Calculated properties

Calculations on monoclinic Na₂CuNiF₆ in P2₁/c, #14 (element: Na) with DFT-r2SCAN yield a mean binding energy of the Na of 5.14 eV, a mean voltage for removing all the Na of 5.14 V, a swelling with the Na, against the emptied crystal of 27.4 %, an energy above rivals with all the Na removed of 18 meV per atom and a specific energy as a cathode for Na of 976 Wh/kg.